[HSE06-D3(BJ)//r²SCAN+rVV10] α-cristobalite SiO2(101) with 4.9 single silanols per nm², reaction O-Hf(C5H5)(NMe2)2* + H2 → O-HfH(C5H5)(NMe2)* + HNMe2 (co-reactant's ligand exchange; following O-H* + HfCp(NMe2)3 → O-Hf(C5H5)(NMe2)2* + HNMe2; the grafted Hf is bonded to one O of the surface), 1.63 nm² cell (remark: r2SCAN+rVV10 missed its lab check on barriers; a lower path may exist): E_a (relative to the adsorbed state) = 1.03 eV, E_TS relative to separated reactants = 0.97 eV
[ωB97M-V//r²SCAN+rVV10] H-covered Si(110), reaction SiHCl3(g) + H* → SiHCl2* + HCl(g) (exchange with a surface group; the two bonds swap partners) at a surface Si atom, 1.25 nm² cell (remark: not checked against measurements): E_a (relative to the adsorbed state) = 2.81 eV, E_TS relative to separated reactants = 2.48 eV, backward barrier from the adsorbed products = 1.92 eV, ΔE‡_overall, largest rise from any state to a subsequent one, desorption step included = 2.81 eV